tetragonal BiSbSr (space group P4/nmm) by r2SCAN => near-Fermi-level density of states (DOS, window half-width ≈ 0.4 eV) 0.344 states/eV per atom
orthorhombic MoNbSe₄ (space group Pmmn) by vdW-DF2 (remark: doubtful) => near-Fermi-level density of states (DOS, window half-width ≈ 0.4 eV) 0.505 states/eV per atom
trigonal As₃B₂Ga (space group P3m1), Si substitutional on Ga (site 2 of 2), dopant: Si, 16.7% by r2SCAN => near-Fermi-level density of states (DOS, window half-width ≈ 0.4 eV) 0.195 states/eV per atom
ZrNbC2 (space group R-3m), Mn substituting for Nb, 1 in 7 by PBEsol => near-Fermi-level density of states (DOS, window half-width ≈ 0.4 eV) 0.315 states/eV per atom, spin polarization near the Fermi level -4.48 %, net magnetic moment of the simulation cell (spin only) 2.068 μ_B, max. atomic spin moment ms 2.233 μ_B